Formula & Symmetry & System & Method & Remark & Result \\
\hline
tantalum disulfide (TaS2) & - & sheet & PW91 & - & work function 5.99 eV \\
Mg5CdO6 (magnesium cadmium oxide) & No. 12 & under biaxial strain of +1.5% in the (001) plane, other dimensions fixed & GGA-PBE & - & calculated smallest direct gap 2.771 eV \\
scheelite-type sodium lanthanum tungstate & No. 82 & uniaxial strain ∥ [001]: +3% & PET-OMat-S (machine-learned potential) & - & energy relative to the unstrained cell 2.970 meV/atom; uniaxial stress, positive in tension 2.184 GPa \\
Li2Mg4CoAu intermetallic & No. 166 & uniaxial strain ∥ [0001]: -2.4% & GGA-PBEsol & - & density of states within about 0.2 eV of the Fermi level 0.529 states/eV per atom; energy relative to the unstrained cell 3.614 meV/atom; uniaxial stress, positive in tension -3.032 GPa \\
silica (SiO2) & No. 139 & (001) plane strained biaxially by +1% & non-SCC DFTB (tight binding) & - & energy relative to the unstrained cell 1.862 meV/atom; mean in-plane stress, positive in tension 1.796 GPa \\
Heusler AlMn2V & - & - & BLYP & doubtful & volume 12.7 Å³/atom \\
PtAgCu4 intermetallic & No. 6 & - & DFT-LDA & - & density of states within about 0.2 eV of the Fermi level 0.291 states/eV per atom \\
MnFeCo3Ni3 intermetallic & No. 99 & uniaxial strain ∥ [001]: +1.5% & GGA-PBEsol & - & lattice constant a 3.463 Å; lattice constant c 7.060 Å; density 9.095 g/cm³; mean distance to the nearest neighbour 2.444 Å; shortest distance from Mn to its first shell of neighbours 2.449 Å; longest distance from Mn to its first shell of neighbours 2.490 Å \\